Simulation summary

formula; space group; case; functional; remark; result; observed
amorphous HfO2 with 6.7 OH per nm²; -; "Cl atom (in Cl2HHfO; bonded to Hf; one of 2 alike) of the adsorbed product of the step O-HfCl3* + H2O → O-HfCl2(OH)* + HCl (earlier: HfCl4 binds at O-H and loses Cl as HCl), coverage 0.84 per nm²"; HSE06 ΔSCF on r2SCAN+rVV10 geometries; "not checked against measurements; one small patch, and a learned potential made the glass; the product may have lower forms"; Cl 2p3/2 CLS vs. Hf-bonded Cl in gas-phase HfCl4 -2.80 eV; -
amorphous Al2O3 surface with an OH density of 7.2 nm⁻²; -; "reaction iPrOH → OiPr* + H* (by O-H scission; iPrOH = isopropanol), 1.11 nm² periodic slab model"; ωB97M-V//r2SCAN+rVV10; "not checked against measurements; one patch of a glass that a learned potential made; the product is barely a minimum; the slab has a lower form"; reaction energy to the adsorbed products, relative to the separated reactants -0.61 eV; -
amorphous InGaZnO4 of low density (5.24 g/cm³); -; "O atom (neighbours Ga at 2.00 Å (which has 4 O), Ga at 2.01 Å (5 O), In at 2.18 Å (4 O), In at 2.24 Å (4 O); 3.16 Å from the defect) at an O vacancy (charge +1; the missing O was bonded to 2 In and 2 Zn; nearest metals In at 2.2 Å, Zn at 2.4 Å, In at 2.5 Å, Zn at 2.6 Å and Ga at 3.7 Å)"; DFT-r2SCAN; "a learned potential made the glass; this form is never the stable one in HSE06"; "s contribution to the local spin moment in the PAW sphere 0.015 electrons; p-projected spin density integrated over the atomic PAW sphere 0.109 electrons"; -
skutterudite RhP3; -; -; DFT-r2SCAN; -; lattice parameter a 8.027 Å; a = 7.995 Å (skutterudite, 298 K)
Re; P6_3/mmc; silver on a rhenium site at an I2-type (0001) stacking fault; DFT-r2SCAN; this method missed its lab check; change in fault energy per 1% of sites, estimated for a dilute random solid solution 7.8 mJ/m²; -
gas-phase dissociative electron attachment e⁻ + InMe(SH) → InMe⁻ + SH; -; -; B2GP-PLYP-D3(BJ)//ωB97X-D3(BJ); not checked against measurements; 0 K thermochemical threshold energy 1.68 eV; -
clean (100) surface of MgO; -; "O atom (bonded to H and O, and to Mg of the surface; donating an H bond to O; one of 2 alike) of intact adsorbed H2O2, θ = 0.71 nm⁻²"; r2SCAN ΔSCF on r2SCAN+rVV10 geometries; less sure, as electrons probably drifted into a level that the hole pulls down; "O 1s core ionization energy (relative to the vacuum level of the surface with no adsorbate, calibrated using one experimental peak) 537.65 eV; binding energy offset of the oxygen 1s photoemission peak from the substrate's own peak 3.78 eV; final-state component of the O 1s CLS (referenced to the substrate line) 0.54 eV"; -
gaseous SiF4(NH2Me); -; -; PBE0-D3(BJ); -; "μ 6.28 D; HOMO energy, E_HOMO -9.79 eV; theoretical ε_LUMO − ε_HOMO 9.06 eV; ZPVE 213.3 kJ mol⁻¹; S°_298 373 J/(mol K); harmonic vibrational frequency of the most intense IR band 860 cm⁻¹"; -
gas-phase dissociative ionization e⁻ + SnHEt → SnH + C2H5⁺ + 2 e⁻; -; -; ωB97M-V//ωB97X-D3(BJ); not checked against measurements; 0 K thermochemical threshold energy 10.09 eV; -
rutile GeO2; -; Ge monovacancy (V_Ge), charge -1, spin 1/2, about Cs symmetry, nucleus: O with 1 O at 1.33 Å, part of the defect and with the most spin; r2SCAN on HSE06 geometries; "the state is in doubt; in a test radical the isotropic part was over 25% off the all-electron value"; "¹⁷O A_iso -100 MHz; ¹⁷O axial hyperfine parameter b with A∥ = a + 2b -130 MHz"; -
clean (110) surface of tungsten; -; "surface W atom (bonded to H and 10 W, and to Br of the adsorbate; 0.1 Å above the adsorbate-free surface's top heavy atom) beside reacted HBr (split into Br (on W) and H (on W)), θ = 0.88 nm⁻²"; r2SCAN+rVV10; other products may be lower; "W-H bond distance 2.05 Å; shortest W–W bond 2.69 Å; longest W-W bond distance 3.20 Å; W–Br(ads) bond length 2.65 Å"; -
bare TiN(100) slab; -; "reaction Zr(NMe2)4 → C8H23N4Zr* + H* (by C-H scission, on the surface's metal atoms; Zr(NMe2)4 = tetrakis(dimethylamido)zirconium) at a full inhibitor layer of bis(dimethylamino)dimethylsilane (bound by SiMe2(NMe2)2 → SiC4H12N* + C2H6N*; 1.1 per nm²), less one molecule per cell,, 1.78 nm² periodic slab model"; r2SCAN+rVV10; its electronic state is in doubt; "r‡(C–H) for the reacting atoms 1.54 Å; r‡(H–Ti) for the reacting atoms 2.11 Å; r‡(C–Ti) for the reacting atoms 3.40 Å"; -